Calculated properties

* MgMnGe [P4/nmm]: PBEsol (remark: without LO-TO splitting) highest-frequency Γ mode without LO–TO splitting 296 cm⁻¹
* InGaAlSb3 [Cm], +1.5% uniaxial strain along [001]: PBEsol (remark: without LO-TO splitting) highest-frequency Γ mode without LO–TO splitting 305 cm⁻¹
* Hf₂CuCo₃ [P6₃/mmc]: PET-OMat-S (machine-learned potential) (remark: without LO-TO splitting) highest-frequency Γ mode without LO–TO splitting 302 cm⁻¹
* Ca₂AlNbO₆ [Fm3̄m]: SevenNet-l3i5 (machine-learned potential) (remark: without LO-TO splitting) highest-frequency Γ mode without LO–TO splitting 864 cm⁻¹
* HfZrVS₆ [P3m1]: MACE-MPA-0+D3(BJ) (machine-learned potential) (remark: without LO-TO splitting) highest-frequency Γ mode without LO–TO splitting 345 cm⁻¹
* LiPAsN [I2₁2₁2₁]: PET-OMat-S (machine-learned potential) (remark: without LO-TO splitting) highest-frequency Γ mode without LO–TO splitting 792 cm⁻¹
* C₈H₇BrO₂ [P1̄], at 6 GPa: rVV10 (remark: without LO-TO splitting) highest-frequency Γ mode without LO–TO splitting 3183 cm⁻¹
* FeIn₂ [Fddd]: PET-OMat-S (machine-learned potential) (remark: not the ground state; doubtful: it relaxed to a cell whose proportions differ from the given one's by over 8%; without LO-TO splitting) highest-frequency Γ mode without LO–TO splitting 219 cm⁻¹
* BePb₄S₃Se₂ [I4/mmm]: PET-OMAD-S (machine-learned potential) (remark: without LO-TO splitting) highest-frequency Γ mode without LO–TO splitting 682 cm⁻¹
* Na₂SnBr₄ [Cmmm]: WC (remark: without LO-TO splitting) highest-frequency Γ mode without LO–TO splitting 196 cm⁻¹
* AgZnAsO₄ [I4̄]: SevenNet-0 (machine-learned potential) (remark: without LO-TO splitting) highest-frequency Γ mode without LO–TO splitting 770 cm⁻¹
* SrCaMgH₆ [P3m1]: N12 (remark: without LO-TO splitting) highest-frequency Γ mode without LO–TO splitting 1349 cm⁻¹
* TiRhCoCu [Pmmm]: MACE-MPA-0 (machine-learned potential) (remark: without LO-TO splitting) highest-frequency Γ mode without LO–TO splitting 255 cm⁻¹
* Rh₂AgGe [Fm3̄m]: HSE06 (remark: without LO-TO splitting) highest-frequency Γ mode without LO–TO splitting 226 cm⁻¹
* PaRu₂In [Fm3̄m]: r2SCAN (remark: without LO-TO splitting) highest-frequency Γ mode without LO–TO splitting 159 cm⁻¹
* BaSrIn₂P₂ [P3̄m1]: MACE-MPA-0 (machine-learned potential) (remark: without LO-TO splitting) highest-frequency Γ mode without LO–TO splitting 239 cm⁻¹
* Mn₄Se₃S [P4̄3m]: r2SCAN (remark: not the ground state; without LO-TO splitting) highest-frequency Γ mode without LO–TO splitting 265 cm⁻¹
* MgZnSe₂ [P6̄m2]: PBEsol (remark: without LO-TO splitting) highest-frequency Γ mode without LO–TO splitting 320 cm⁻¹
* NaMgBiI6 [P312]: PBEsol (remark: without LO-TO splitting) highest-frequency Γ mode without LO–TO splitting 208 cm⁻¹
* Cu2GaTiS4 [I-4]: MACE-MPA-0 (machine-learned potential) (remark: without LO-TO splitting) highest-frequency Γ mode without LO–TO splitting 351 cm⁻¹
* Ag₂TeBr₆ [R3̄]: rev-vdW-DF2 (remark: without LO-TO splitting) highest-frequency Γ mode without LO–TO splitting 177 cm⁻¹
* InAlPAs [Pmm2]: MACE-MPA-0 (machine-learned potential) (remark: without LO-TO splitting) highest-frequency Γ mode without LO–TO splitting 382 cm⁻¹
* Ta₂AuAg [Pmma]: PET-OMAD-S (machine-learned potential) (remark: without LO-TO splitting) highest-frequency Γ mode without LO–TO splitting 176 cm⁻¹
* La2PdCuSb2O2 [P-4m2]: MACE-MPA-0 (machine-learned potential) (remark: without LO-TO splitting) highest-frequency Γ mode without LO–TO splitting 367 cm⁻¹
* IrCu7 [P4/mmm]: PBEsol (remark: without LO-TO splitting) highest-frequency Γ mode without LO–TO splitting 254 cm⁻¹
* Nb₈Co [I4/mmm]: MACE-MPA-0 (machine-learned potential) (remark: without LO-TO splitting) highest-frequency Γ mode without LO–TO splitting 215 cm⁻¹
* URhGa₅ [P4/mmm]: MACE-MPA-0 (machine-learned potential) (remark: without LO-TO splitting) highest-frequency Γ mode without LO–TO splitting 242 cm⁻¹
* Ba2BiBr [R-3m]: PET-OMAD-S (machine-learned potential) (remark: without LO-TO splitting) highest-frequency Γ mode without LO–TO splitting 101 cm⁻¹
* Lu₃ZrRu₄ [C2/m]: PBEsol (remark: without LO-TO splitting) highest-frequency Γ mode without LO–TO splitting 197 cm⁻¹
* TiTaCo5Pt [Pmm2]: EAM (force field) (remark: without LO-TO splitting) highest-frequency Γ mode without LO–TO splitting 312 cm⁻¹
* Zr₃Ru₂Si₄ [C2/m]: PET-OMat-S (machine-learned potential) (remark: without LO-TO splitting) highest-frequency Γ mode without LO–TO splitting 442 cm⁻¹
* MgWCo₄Ga₂ [P4/mmm]: MACE-MPA-0 (machine-learned potential) (remark: without LO-TO splitting) highest-frequency Γ mode without LO–TO splitting 311 cm⁻¹